Calculated properties

* CaBeGe in P4/nmm: r²SCAN bulk modulus 61 GPa
* Nb6Si5 in Ibam, (211) surface: r²SCAN work function 4.3 eV
* YGaPb8 in Cmmm: r²SCAN formation energy -0.1 eV per atom
* monoclinic CaAg₁₁Al in C2/m: r²SCAN bulk modulus 89 GPa
* monoclinic NaAlSi₆O(CN₂)₄N₆ in P2₁: r²SCAN density 2.20 g/cm³, energy above competing phases 58 meV/atom, cohesive energy 5.84 eV/atom
* monoclinic LiBe₂AlGe₄S₈Cl₈ in Cc: r²SCAN volume 25 Å³ per atom
* tetragonal Zr₃GeO₈ in I4̄2m: r²SCAN lattice thermal conductivity along a at 300 K by the Boltzmann equation in r2SCAN 4.87 W/(m K), lattice thermal conductivity along b at 300 K by the Boltzmann equation in r2SCAN 4.87 W/(m K), lattice thermal conductivity along c at 300 K by the Boltzmann equation in r2SCAN 3.82 W/(m K), free path beyond which half of the heat is carried at 300 K by the Boltzmann equation in r2SCAN 9.6 nm, mean lattice thermal conductivity with one isotope of each element at 300 K by the Boltzmann equation in r2SCAN 4.55 W/(m K), share of the heat-carrying phonons' scattering that is by four-phonon collisions at 300 K by the Boltzmann equation in r2SCAN 9.0 %
* orthorhombic Y₃AlO₆ in Cmc2₁: r²SCAN formation energy -3.7 eV per atom
* tetragonal NiPdCu₆Be in I4mm, spin-orbit: if heavy: r²SCAN resistivity at 300 K of a square wire 8 nm wide in r2SCAN, with any correction for spin-orbit coupling 13.3 μΩ cm
* monoclinic SrFeP₂O₇ in P2₁/c: r2SCAN+U, with HSE06's ε∞ static dielectric constant 8
* Sr2BC3O5N3 in R3: HSE static dielectric constant 9
* tetragonal Zn₂AsI in I4̄2d: HSE calculated band gap 2.3 eV